Computed values

Crystal	Symmetry	Functional	Bulk modulus B [GPa]
Cd3Zn5Te8 (cadmium zinc telluride)	R3m	bond-order (force field)	44
Hf2PtSi2 (hafnium platinum silicide)	Immm	PBEsol	188